Calculated properties

Within SevenNet-l3i5 (machine-learned potential), Pt3ZnPbSb (Amm2) is found to have a polycrystalline shear wave velocity of 1.296 km s⁻¹ and a Debye temperature (elastic) of 159.0 K. La2In2Zn2TeSe5 (Pm) was studied in HSE06 hybrid DFT, where its polycrystalline shear wave velocity equals 1.597 km s⁻¹ and its Debye temperature (elastic) equals 165.2 K. InAl2P2As (I-4m2) was studied in GGA-PBEsol, where its polycrystalline shear wave velocity equals 3.228 km s⁻¹ and its Debye temperature (elastic) equals 377.7 K. Fe4CoAl (P4/mmm) was studied in GGA-PBEsol, where its polycrystalline shear wave velocity equals 3.784 km s⁻¹ and its Debye temperature (elastic) equals 562.2 K. Within PET-OMat-S (machine-learned potential), Zr3TiCu2Au6 (I4mm) is found to have a polycrystalline shear wave velocity of 1.769 km s⁻¹ and a Debye temperature (elastic) of 227.3 K. Zr2CrTi2Mn (Cmcm) was studied in GGA-PBEsol, where its polycrystalline shear wave velocity equals 2.301 km s⁻¹ and its Debye temperature (elastic) equals 306.4 K. Within PET-OMat-S (machine-learned potential), Ru4Ag2Cu5Ni (Cm) is found to have a polycrystalline shear wave velocity of 1.725 km s⁻¹ and a Debye temperature (elastic) of 243.8 K. Within PET-MAD-S 1.6 (machine-learned potential), In2Au6SnSb (Pmm2) is found to have a polycrystalline shear wave velocity of 1.148 km s⁻¹ and a Debye temperature (elastic) of 139.6 K.